Calculated properties

At the B3LYP-D4/C-PCM level, the first intermediate in the aqueous cleavage of the Si-O bond of Si(OSiH3)2(OCH3)-OSiH3 (a cluster model of SiO2) by water (3 further explicit waters, in pure water, associative path; at this point: adduct) shows a length of the Si–O bond to the leaving group of 1.653 angstrom.
At the B3LYP-D4/C-PCM level, the first transition state in the aqueous cleavage of the Si-O bond of Si(OCH3)2(CH=CH2)-OCH3 by acid hydrolysis with H3O⁺ (3 further explicit waters, etchant at 1 mol/L, associative path; at this point: Si-O forms and H transfer) shows a length of the Si–O bond to the leaving group of 1.775 angstrom, a modulus of the imaginary frequency ωi of 125 cm^-1, an incipient Si–O bond length of 2.397 angstrom and an angle between the forming bond and the leaving-group bond of 174 deg.
At the B3LYP-D4/C-PCM level, the first transition state (TS1) of Si–O bond cleavage by H2O, assisted by H₂SO₄, in the Si(OH)₃-OSiH₃ cluster model of SiO₂ in water (3 further explicit waters, etchant at 1 mol/L, its parts already together, associative path; at this point: Si-O forms and H transfer) shows a length of the Si–O bond to the leaving group of 1.806 angstrom, a modulus of the imaginary frequency ωi of 524 cm^-1, an incipient Si–O bond length of 1.961 angstrom and an angle between the forming bond and the leaving-group bond of 177 deg.
At the B3LYP-D4/C-PCM level, intermediate 1 in the scission of the Si-O bond of SiO₂ (cluster model Si(OH)F₂-OSi(OH)₃) by HF in an aqueous medium (3 further explicit waters, etchant at 1 mol/L, associative path; at this point: adduct) shows a length of the Si–O bond to the leaving group of 1.651 angstrom.
At the B3LYP-D4/C-PCM level, the first intermediate in the aqueous cleavage of the Si-O bond of Si(OSiH3)F2-OSiH3 (a cluster model of SiO2) by HF (4 further explicit waters, etchant at 1 mol/L, associative path; at this point: adduct) shows a length of the Si–O bond to the leaving group of 1.671 angstrom.
According to B3LYP-D4/C-PCM, the fourth transition state in the aqueous cleavage of the Si-O bond of SiF3-OB(OH)2 (a cluster model of borosilicate glass) by HF (3 further explicit waters, etchant at 1 mol/L, associative path; at this point: Si-O breaks) has a length of the Si–O bond to the leaving group of 3.054 angstrom and a modulus of the imaginary frequency ωi of 49 cm^-1.
At the B3LYP-D4/C-PCM level, the first transition state in the aqueous cleavage of the Si-O bond of Si(OPO(OH)2)(OSiH3)2-OSiH3 (a cluster model of SiO2) by HF2⁻ (3 further explicit waters, etchant at 1 mol/L, associative path; at this point: Si-F forms and H transfer) shows a length of the Si–O bond to the leaving group of 1.623 angstrom, a modulus of the imaginary frequency ωi of 139 cm^-1, an incipient Si–F bond length of 2.264 angstrom and an angle between the forming bond and the leaving-group bond of 80 deg.
At the B3LYP-D4/C-PCM level, the second intermediate in the aqueous cleavage of the Si-O bond of SiF2-O in the ring SiF2O(SiH2O)4 (a cluster model of SiO2) by F⁻ (3 further explicit waters, etchant at 1 mol/L, associative path; at this point: adduct) shows a length of the Si–O bond to the leaving group of 1.752 angstrom.
At the B3LYP-D4/C-PCM level, the intermediate in the aqueous cleavage of the Si-O bond of SiH(SiH3)2-OH (a cluster model of silicon) by HF2⁻ (3 further explicit waters, etchant at 1 mol/L, associative path; at this point: adduct) shows a length of the Si–O bond to the leaving group of 1.887 angstrom, a new-bond length d(Si–F) of 1.806 angstrom and a new bond–leaving group bond angle of 176 deg.
According to B3LYP-D4/C-PCM, the reaction intermediate for Si–O bond cleavage by OH⁻ in the SiO₂ cluster model Si(OH)₃-OSi(OH)₃ in aqueous solution (no further explicit waters, etchant at 1 mol/L, associative path; at this point: adduct) has a length of the Si–O bond to the leaving group of 1.780 angstrom.
According to B3LYP-D4/C-PCM, the third transition state in the aqueous cleavage of the Si-O bond of Si(OH)3-OZr(OH)3 (a cluster model of a silicate of Zr) by water (helped by H3PO4) (3 further explicit waters, etchant at 1 mol/L, associative path; at this point: Si-O breaks) has a length of the Si–O bond to the leaving group of 2.224 angstrom and a modulus of the imaginary frequency ωi of 177 cm^-1.
At the B3LYP-D4/C-PCM level, the second TS of F⁻-induced Si–O bond scission in aqueous Si(OH)₂F-OSi(OH)₃ (a molecular model of SiO₂) (3 further explicit waters, etchant at 1 mol/L, associative path; at this point: Si-O breaks) shows a length of the Si–O bond to the leaving group of 2.574 angstrom and a modulus of the imaginary frequency ωi of 73 cm^-1.